compound	symmetry	case	method	remark	result	experimental value
tetragonal Sr2TiSnO6	P4mm, tetragonal	ε_biax = +2.25% in the (001) plane, all other strains zero	RPBE	-	hole effective mass m_h* harmonically averaged over directions 1.135 m₀	-
orthorhombic ZnSiO3	Ibam, orthorhombic	ε = +2.4% along [001], all other strain components zero	DFT (PBE)	-	hole effective mass m_h* harmonically averaged over directions 1.671 m₀; σ_uniaxial (tensile > 0) 6.720 GPa	-
tetragonal NaTaSO2	P4/mmm, tetragonal	-2% isotropic strain within the (110) plane	r2SCAN meta-GGA	doubtful	hole effective mass m_h* harmonically averaged over directions 1.284 m₀	-
tetragonal SrAl2PbO6	I-42m, tetragonal	in the SrAl2TiO6 lattice	r2SCAN meta-GGA	-	hole effective mass m_h* harmonically averaged over directions 1.437 m₀	-
tetragonal Sr2ScNbO6	I4/m, tetragonal	-	AM05	-	hole effective mass m_h* harmonically averaged over directions 2.192 m₀	-
monoclinic Al2GeSiO7	Cm, monoclinic	-	DFT (PBEsol)	doubtful	hole effective mass m_h* harmonically averaged over directions 1.832 m₀	-
AlPb2TaO6	Pmm2	-	DFT (PBE)	-	hole effective mass m_h* harmonically averaged over directions 0.472 m₀	-
triclinic Ga8SnGeO16	P-1, triclinic	-1% isotropic strain within the (010) plane	DFT (PBEsol)	doubtful	hole effective mass m_h* harmonically averaged over directions 3.070 m₀	-
Pb2ZrHfO6	P4mm	-	DFT (PBE)	-	hole effective mass m_h* harmonically averaged over directions 0.589 m₀	-
orthorhombic Ca2OF2	Cmmm, orthorhombic	-	DFT-LDA	doubtful	hole effective mass m_h* harmonically averaged over directions 2.550 m₀	-
tetragonal NaMnBi	P4/nmm, tetragonal	-	r2SCAN meta-GGA	-	hole effective mass m_h* harmonically averaged over directions 0.254 m₀; maximum spin magnetic moment on a single atom 4.192 μ_B	ordered moment 4.58 μB (PbFCl type, for Mn, extrapolated to 0 K)
WMoTe4	P-6m2	+1.5% biaxial strain in the (0001) plane, other dimensions held	optB88-vdW	-	hole effective mass m_h* harmonically averaged over directions 1.214 m₀; ΔE vs. the undeformed cell 5.604 meV atom⁻¹; avg. in-plane stress (+ = tension) 2.136 GPa	-
orthorhombic BaSrF2Cl2	Imma, orthorhombic	under uniaxial strain of +0.75% in the [001] direction	DFT (PBE)	-	hole effective mass m_h* harmonically averaged over directions 1.545 m₀; ΔE vs. the undeformed cell 0.090 meV atom⁻¹; σ_uniaxial (tensile > 0) 0.253 GPa	-
ScCl3	-	nanosheet, in the FeCl3 lattice	LDA+U	-	hole effective mass m_h* harmonically averaged over directions 0.606 m₀	-
rhombohedral InGa3O6	R3, rhombohedral	ε_biax = +2% in the (0001) plane, all other strains zero	DFT (PBEsol)	-	hole effective mass m_h* harmonically averaged over directions 1.633 m₀; ΔE vs. the undeformed cell 11.74 meV atom⁻¹; avg. in-plane stress (+ = tension) 9.215 GPa	-
orthorhombic AlB5N4P2	Amm2, orthorhombic	P = 4.5 GPa	PBE+D3	doubtful	hole effective mass m_h* harmonically averaged over directions 0.501 m₀	-
YCl3	P63/m	at 1 GPa	DFT (PBEsol)	doubtful	hole effective mass m_h* harmonically averaged over directions 1.112 m₀	-
CuSbS2	Pnma	+1.8% shear strain between [100] and [001]	DFT (PBEsol)	-	hole effective mass m_h* harmonically averaged over directions 2.617 m₀; ΔE vs. the undeformed cell 0.558 meV atom⁻¹; shear stress 0.494 GPa	-
tetragonal Li2InAlSe4	I-4, tetragonal	-	DFT (PBEsol)	-	hole effective mass m_h* harmonically averaged over directions 0.526 m₀	-
tetragonal NaCuO	I4/mmm, tetragonal	+2% isotropic strain within the (001) plane	DFT-LDA	-	hole effective mass m_h* harmonically averaged over directions 3.295 m₀; ΔE vs. the undeformed cell 5.232 meV atom⁻¹; avg. in-plane stress (+ = tension) 2.815 GPa	-
monoclinic Pb4SSeTe2	Pm, monoclinic	-	r2SCAN meta-GGA	doubtful	hole effective mass m_h* harmonically averaged over directions 0.147 m₀	-
AlAs	-	under uniaxial strain of +0.75% in the [111] direction	DFT (PBE)	-	hole effective mass m_h* harmonically averaged over directions 0.224 m₀; ΔE vs. the undeformed cell 0.493 meV atom⁻¹; σ_uniaxial (tensile > 0) 0.910 GPa	-
cubic perovskite PbTiO3	-	-	DFT (PBEsol)	-	hole effective mass m_h* harmonically averaged over directions 0.414 m₀	-
orthorhombic AsNbO4	Cmmm, orthorhombic	-	r2SCAN meta-GGA	-	hole effective mass m_h* harmonically averaged over directions 1.194 m₀	-